When SnSSe (space group C2) (C2 atomic arrangement) is calculated with MACE-MPA-0 (machine-learned potential), the energy relative to the I212121 order is -3.360 meV/atom.

When Hf2Ta3Nb2C7 (space group I4mm) ((001) biaxial strain, ε = -1%) is calculated with PBEsol, the density of states within about 0.4 eV of the Fermi level is 0.287 states/eV per atom, the energy relative to the unstrained cell is 5.746 meV/atom and the mean in-plane stress, positive in tension is -8.301 GPa.

We ran SevenNet-0 (machine-learned potential) on Cu2NF (space group P-4m2) (+1.2% [110] uniaxial strain) and found that its volume is 11.9 Å³ per atom.

When GeZrSi2O8 (space group I-4m2) is calculated with RPBE, the hole mass (harmonic mean over directions) is 2.049 m_e.

When SnBi2Se2S (space group Imm2) (-0.5% uniaxial strain along [010]) is calculated with PBE, the density of states within about 0.2 eV of the Fermi level is 0.474 states/eV per atom, the energy relative to the unstrained cell is 0.157 meV/atom and the uniaxial stress, positive in tension is -0.327 GPa.

When As2PCl (space group P3m1) is calculated with LDA, the energy of formation is -0.13 eV per atom.

When Se (space group Pmma) (ε_biax = +3% in the (001) plane, all other strains zero) is calculated with r2SCAN+D3(BJ), the density of states within about 0.2 eV of the Fermi level is 0.500 states/eV per atom, the mean Fermi velocity is 9.517 10⁵ m/s and the mean in-plane stress, positive in tension is 4.147 GPa.

When GeScSb3S7 (space group P3m1) is calculated with rVV10, the energy of formation is -0.71 eV per atom.